Calculated properties

CH₃O adlayer on Si-terminated NiSi₂(111), 1.15 nm² cell by RPBE//rev-vdW-DF2 (remark: not checked against measurements; the surface itself rearranges; may be far too high, as forms that rebuild the surface were set aside) -> mean formation energy per adsorbate at 11.3 per nm², referenced to CH₄(g), H₂O(g) and H₂(g) 1.50 eV